Calculated properties

amorphous SiO$_{2}$ with 4.1 Si-CH$_{3}$ per nm², one impact of a neutral 25 eV Ar atom, impinging along the normal, lateral distances 0.98 Å to H raised 1.2 Å above the top and 1.54 Å to H raised 1.4 Å above the top, 0 K slab, depths referenced to the host's top atom (positive below, negative above) | r2SCAN molecular dynamics (remark: one trajectory, not a mean; a learned potential made the glass) | depth of the projectile (at 1.2 fs) -3.99 Å | depth of the projectile (at 7.1 fs) -3.35 Å | depth of the projectile (at 13.1 fs) -2.70 Å | depth of the projectile (at 19.4 fs) -2.05 Å | depth of the projectile (at 26.3 fs) -1.44 Å | depth of the projectile (at 34.9 fs) -0.79 Å